DFT results

Q: What does r2SCAN+rVV10 give for N at the coherent interface of Cu(111) with two sheets of h-BN (most stable site, one solute atom per 0.66 nm², matched at 1:1 surface cells, rotated by 0°, BN strained by 0.7% and 0.7%) (remark: an idealized interface, with no sites tried inside the BN)?
A: The nearest B neighbor distance of the N solute is 1.59 Å, the nearest Cu neighbor distance of the N solute is 1.86 Å, the Bader partial charge of the N impurity atom is -1.34 e and the Voronoi volume of the N solute is 9.2 Å3.